When a Si dangling bond with three Si back-bonds in the near-interface region of Si(001) covered by HfSiO<sub>4</sub> (0.6 Å into the Si from interface 1, the upper (001) face of Si against HfSiO4, total charge 0, reaction: Si• + H2O → Si-OH + H) is calculated with DFT (r2SCAN) (remark: one path at one site in one model; the released atom ends up bonded, not free; an end point may not be fully relaxed; the path dips below its start; the path dips below its end; the reactants have a lower arrangement; the products have a lower arrangement; not checked against measurements), the reaction energy is 0.09 eV.
When a regular Ga-O bond near the interface of amorphous HfO2 on amorphous InGa3Zn2O8 (2.2 Å into the amorphous InGa3Zn2O8 from interface 1, total charge 0, reaction: Ga-O + NH3 → Ga-NH2 + H-O) is calculated with r2SCAN+rVV10 (remark: one path at one site in one model; the products have a lower arrangement; not checked against measurements), the reaction energy is 1.00 eV.
When a Ga dangling bond (backed by three N) near the interface of Si3N4 on the polar faces of GaN (0.6 Å into the GaN from interface 1, the Ga face, (0001), of GaN against Si3N4, total charge 0, reaction: among the atoms of Ga-H + HF, a step that breaks Ga-H, Ga-F, Si-F and N-H and forms Ga-F and H-H) is calculated with HISS (remark: one path at one site in one model; not checked against measurements), the reaction energy is 0.59 eV.
We ran DFT (r2SCAN) on a-Al<sub>2</sub>O<sub>3</sub>/a-InGaZnO<sub>4</sub> interface with a nearby oxygen vacancy (0.2 Å into the amorphous InGaZnO4 from interface 1, total charge 0, reaction: the O vacancy + H2 → 2 H on its cations) (remark: one path at one site in one model; not checked against measurements) and found that its reaction energy is 0.46 eV.
We ran HISS on a regular near-interfacial C-C bond in SiO<sub>2</sub>-on-4H-SiC model 4 (polar basal planes) (1.1 Å into the 4H-SiC from interface 1, the Si face, (0001), of 4H-SiC against SiO2, total charge 0, reaction: C-C + HCl → C-Cl + H-C) (remark: one path at one site in one model; not checked against measurements) and found that its reaction energy is 4.22 eV.
We ran RPBE on a Si dangling bond (backed by two Si and one O) near the interface of HfO2 on Si(001) (0.4 Å into the Si from interface 1, the upper (001) face of Si against HfO2, total charge 0, reaction: Si• + HF → Si-F + H) (remark: one path at one site in one model; the released atom ends up bonded, not free; an end point may not be fully relaxed; the reactants have a lower arrangement; not checked against measurements) and found that its reaction energy is -1.04 eV.
We ran RPBE on a Ga dangling bond with two As and one O back-bond near the Al<sub>2</sub>O<sub>3</sub>/Ga-terminated GaAs(001) interface (0.8 Å into the GaAs from interface 1, the upper cation-terminated (001) face of GaAs against Al2O3, total charge 0, reaction: Ga-H + H′2 → Ga-H′ + HH′) (remark: one path at one site in one model; the start was held apart, and is no minimum; not checked against measurements) and found that its reaction energy is -0.96 eV.
When a regular Si–O bond near the a-SiO<sub>2</sub>/a-InGaZnO<sub>4</sub> interface (model 2) (0.8 Å into the amorphous SiO2 from interface 2, total charge 0, reaction: Si-O + H2 → Si-H + H-O) is calculated with DFT (r2SCAN) (remark: one path at one site in one model; not checked against measurements), the reaction energy is 1.45 eV.
We ran r2SCAN+rVV10 on a Ge dangling bond (backed by two Ge and one O) near the interface of Al2O3 on Ge(001) (0.3 Å into the Ge from interface 2, the lower (001) face of Ge against Al2O3, total charge 0, reaction: Ge• + HF → Ge-F + H) (remark: one path at one site in one model; the released atom ends up bonded, not free; the start was held apart, and is no minimum; not checked against measurements) and found that its reaction energy is -0.23 eV.
We ran HISS on a regular Si-O bond near the interface of monoclinic HfO2(001) on amorphous SiO2 (0.6 Å into the amorphous SiO2 from interface 1, total charge 0, reaction: Si-O + H2 → Si-H + H-O) (remark: one path at one site in one model; the bonds that change differ from those named; may include a change elsewhere in the stack; not checked against measurements) and found that its reaction energy is 1.04 eV.
We ran HISS on a regular silicon-silicon bond close to the Si(001)/nitrided SiO<sub>2</sub> interface (1.2 Å into the Si from interface 1, total charge 0, reaction: Si-Si + HCl → Si-Cl + H-Si) (remark: one path at one site in one model; not checked against measurements) and found that its reaction energy is -0.03 eV.
We ran DFT (r2SCAN) on a regular Si-O bond near the interface of orthorhombic Hf0.5Zr0.5O2(100) on amorphous SiO2 (0.6 Å into the amorphous SiO2 from interface 1, total charge 0, reaction: among the atoms of Si-O + H2O, a step that breaks Hf-O, Hf-O and O-H and forms Hf-O and O-H) (remark: one path at one site in one model; not checked against measurements) and found that its reaction energy is 1.48 eV.